Pd2Te (space group P63/mmc, no. 194) by DFT (r2SCAN) => formation energy -0.25 eV per atom
SnIn7Cu4Ni2 (space group Pm, no. 6) by MACE-MPA-0 (machine-learned potential) => formation energy 0.00 eV per atom
GaRhW3V3 (space group R3, no. 146) by PET-OMat-S (machine-learned potential) => formation energy -0.12 eV per atom
AuAgSrSiTe3Se (space group P1, no. 1) by hybrid DFT (HSE06) => formation energy -0.64 eV per atom
Hf3VSe8 (space group R-3m) by r2SCAN+D3(BJ) (remark: doubtful: it includes the strain energy of another functional's geometry) => formation energy -1.33 eV per atom
NiAg3 (space group P63/mmc) by DFT (r2SCAN) => formation energy 0.21 eV per atom
Cu4GeTe5 (space group R-3m, no. 166) by DFT (PBEsol) => formation energy 0.01 eV per atom
GeTiS2Te2 (space group P-3m1) by DFT (LDA) (remark: doubtful: it includes the strain energy of another functional's geometry) => formation energy -0.52 eV per atom
HgLi8 (space group I4/mmm, no. 139) by r2SCAN-L => formation energy -0.12 eV per atom
Pt2La3N3P2 (space group I4/mmm, no. 139) by vdW-DF2 (remark: doubtful: it includes the strain energy of another functional's geometry) => formation energy -1.09 eV per atom
SrCaO4 (space group C2) by DFT (r2SCAN) => formation energy -2.16 eV per atom
SnGe2C2 (space group Imm2) by DFT (r2SCAN) => formation energy 1.10 eV per atom
Fe7Mn (space group Pmmm) by DFT (r2SCAN) => formation energy 0.06 eV per atom
GaAlCoSc (space group Cmc21, no. 36) by TM (remark: doubtful: it includes the strain energy of another functional's geometry) => formation energy -0.55 eV per atom
V3CoGe2 (space group P3m1, no. 156) by PET-OMat-S (machine-learned potential) => formation energy -0.20 eV per atom
PbS (space group I4/mmm) by TM (remark: doubtful: it includes the strain energy of another functional's geometry) => formation energy -0.60 eV per atom; vs measured: PbS (Fm-3m): formation enthalpy = -100.4 kJ/mol (298 K)
AgIn2Sb (space group Amm2, no. 38) by hybrid DFT (HSE06) (remark: doubtful: it includes the strain energy of another functional's geometry) => formation energy 0.05 eV per atom
MoTiSiC3 (space group P3m1, no. 156) by SCAN (remark: doubtful: it includes the strain energy of another functional's geometry) => formation energy 0.03 eV per atom
Sn2TiMnPr (space group I-4m2, no. 119) by DFT (PBEsol) (remark: doubtful) => formation energy -0.29 eV per atom
ScGd2O2 (space group I4/mmm, no. 139) by DFT (PBEsol) => formation energy -2.13 eV per atom
Hg4Pd4La3 (space group Immm, no. 71) by OFR2 => formation energy -0.66 eV per atom
Nb2TiScSi2 (space group Ima2, no. 46) by r2SCAN+SOC (remark: doubtful: it includes the strain energy of another functional's geometry) => formation energy -0.63 eV per atom
AlIn5P4Sb2 (space group Pmm2, no. 25) by LAK (remark: doubtful: it includes the strain energy of another functional's geometry) => formation energy -0.37 eV per atom
TaLiTe2 (space group P63/mmc, no. 194) by optB88-vdW => formation energy -0.57 eV per atom
BiInRb2I6 (space group R3, no. 146) by MS2 (remark: doubtful: it includes the strain energy of another functional's geometry) => formation energy -1.02 eV per atom
Zr5Zn2C3 (space group R-3m) by hybrid DFT (HSE06) => formation energy -0.72 eV per atom
In3Sc2Hf3 (space group Immm, no. 71) by DFT (r2SCAN) => formation energy -0.27 eV per atom
ordered Mg0.125Hg0.875O (space group Cm, no. 8) by SevenNet-l3i5 (machine-learned potential) => formation energy -0.47 eV per atom
Mg2HgSnSe4 (space group Pmm2) by DFT (PBEsol) => formation energy -0.73 eV per atom
Sr2MgTe3 (space group P-3m1) by DFT (PBEsol) => formation energy -1.40 eV per atom
SnCdK2I6 (space group R3, no. 146) by optB88-vdW (remark: doubtful: it includes the strain energy of another functional's geometry) => formation energy -1.22 eV per atom
GeSbF5 (space group P1, no. 1) by rev-vdW-DF2 => formation energy -2.25 eV per atom